First-principles data

A (001)-oriented film of Co2Ni2Pt (~8 Å thick ({110} of the parent tetragonal lattice), outermost Co replaced by Pd) was studied in DFT-PBEsol, where its density of states within about 0.2 eV of the Fermi level equals 1.128 states/eV per atom, its spin polarisation near the Fermi level equals -55.58 % and its largest spin moment on one atom equals 1.850 μB.
Co3Cu4 [I4mm, tetragonal] was studied in MEAM (force field), where its lowest optical phonon at the zone centre (negative if imaginary) equals 75.39 cm⁻¹.
TaWS4 [R3m] was studied in r2SCAN+D3(BJ), where its lattice constant a equals 3.246 Å and its lattice constant c equals 36.59 Å.
Within DFT (r2SCAN), Se-site Bi (next to 4 Zn) in Cd2SSe3Zn2 [P3m1, trigonal] (substituted fraction x = 1/12) is found to have a lattice constant a of 4.129 Å, a lattice constant c of 13.74 Å, a mean distance from the doped site to its 4 nearest neighbours of 2.668 Å and a change in volume per atom of 1.988 %.
A neutral Te-on-S antisite (next to 1 Sn and 2 Te) in a sheet of SnTeS4 (36-atom cell) was studied in rev-vdW-DF2 (remark: doubtful), where its ionization energy equals 6.16 eV.
Within CHGNet 0.3.0 (machine-learned potential), the (11-20) surface plane of BaO6RuV [P312, trigonal] (7.7 Å thick) (remark: not the ground state) is found to have a surface energy of 0.24 J/m2.
Within DFT (r2SCAN), the (110) surface of CoAgCu4 [P4mm] (3.7 Å film) is found to have a work function of 4.62 eV.
Within HSE06+D3(BJ), MoReSe8TaW [Pmm2, orthorhombic] is found to have a volume of 18.8 Å³/atom.
Ag2S2SnTe2Zn [Fmm2, orthorhombic] was studied in DFT (r2SCAN), where its lattice constant a equals 8.095 Å, its lattice constant b equals 8.628 Å and its lattice constant c equals 12.50 Å.
The (0001) surface plane of In7Mg2 [P-31m, trigonal] (14.6 Å thick) was studied in WC, where its computed band gap equals 0.00 eV.
Within DFT (LDA), Ga-site Cd in AuCu2GaTe4 [I-42m, tetragonal] (substituted fraction x = 1/4) is found to have a density of states within about 0.4 eV of the Fermi level of 0.559 states/eV per atom.
The (10-10) surface of SrIrZn2 [P63/mmc] (3.7 Å film) was studied in MGGAC (remark: doubtful), where its density of states within about 0.2 eV of the Fermi level equals 0.327 states/eV per atom.
A neutral Al-on-W antisite (14-fold site) in Nb5W4Al [P4/mmm] (40-atom cell, from the pure elements) was studied in DFT (r2SCAN), where its formation energy equals -0.07 eV.
Within DFT (LDA), a (001) film of Au2Cu3 (about 15 Å thick, with Li for the outermost Au) (remark: doubtful) is found to have a density of states within about 0.2 eV of the Fermi level of 0.365 states/eV per atom.
Within hybrid DFT (HSE06), CCo2MgRh [Pmmm, orthorhombic] is found to have a density of states within about 0.4 eV of the Fermi level of 0.277 states/eV per atom, a spin polarisation near the Fermi level of -3.90 % and a largest spin moment on one atom of 1.810 μB.
P-site N (site 1 of 2) in P3Sc4Te [P63/mmc, hexagonal] (substituted fraction x = 1/18) was studied in DFT (r2SCAN), where its lattice constant a equals 3.820 Å, its lattice constant c equals 25.22 Å, its mean distance from the doped site to its 6 nearest neighbours equals 2.428 Å and its change in volume per atom equals -1.696 %.